Simulation summary

[rVV10] hexagonal Pb2KC2O6F (P63/mmc), 2D sheet, layer count 1: electron effective mass = 1.47 m_e
[HSE] rhombohedral SnCaN2 (R-3m): electron effective mass = 0.20 m_e